triclinic PoS (space group P1), neutral O at an interstitial site, 24-atom cell
functional: DFT-PBEsol
maximum host-atom displacement Δr_max: 0.531 Å

tetragonal Fe₄GaAl₅ (space group P4/mmm)
functional: SevenNet-0 (machine-learned potential)
remark: doubtful: it relaxed to a cell whose proportions differ from the given one's by over 8%
heat of formation: -0.3 eV per atom

orthorhombic Ta₂VRu₅ (space group Pbam)
functional: DFT-PBEsol
volume per atom: 14 Å³ per atom

monoclinic Zr₇TaC₄N₄ (space group Pm), Hf at the Zr position (site 5 of 7), 7.14% Hf
functional: optB86b-vdW
electronic density of states near the Fermi level (within about 0.4 eV): 0.317 states/eV per atom